monoclinic Cd$_{3}$Zn$_{3}$Se$_{3}$Te$_{2}$S (space group No. 8) by PET-OMat-S (machine-learned potential) → E$_{f}$ -0.59 eV per atom
InGaSb2 (space group P3m1) by SevenNet-0 (machine-learned potential) → E$_{f}$ -0.12 eV per atom
monoclinic In$_{3}$GaSe$_{3}$S (space group No. 6) by PBE+D3(BJ) → E$_{f}$ -0.52 eV per atom
Cu2ZnSnSe3S (space group P1) by rev-vdW-DF2 → E$_{f}$ -0.39 eV per atom